Formula, Space group, Case, Functional, Remark, Isotropic ²⁷Al hyperfine coupling a [MHz], Axial ²⁷Al hyperfine coupling b (A∥ = a + 2b) [MHz]
α-Al2O3, R-3c, "substitutional molybdenum on the aluminum site (Mo_{Al}), charge +2, spin 1/2, about C1 symmetry, nucleus: Al with 6 O at 1.83 to 2.00 Å, 3.58 Å from the atom with the most spin", r²SCAN on HSE06 geometries, the isotropic part lacks core polarization, 13.7, 1.53
wurtzite AlN, P63mc, "substitutional boron on the aluminum site paired with substitutional magnesium on the aluminum site (B_{Al}–Mg_{Al}), charge 0, spin 1/2, about Cs symmetry, nucleus: Al with 4 N at 1.89 to 1.90 Å, 4.6 Å from the atom with the most spin, mean of 2 alike", DD-PBE0 on HSE06 geometries, the isotropic part lacks core polarization, 3.68, 1.13
4H-SiC, P63mc, "substitutional aluminum on the silicon site paired with substitutional boron on the carbon site (Al_{Si}–B_{C}), 4H polytype, charge +1, spin 1/2, on the hexagonal site of Si and the quasi-cubic site of C, about Cs symmetry, nucleus: Al with 3 C at 1.93 Å and 1 B at 2.38 Å, part of the defect, 2.38 Å from the atom with the most spin", PBEsol on HSE06 geometries, this charge is never the stable one; probably depends on the cell's size; the isotropic part lacks core polarization, -4.87, 0.82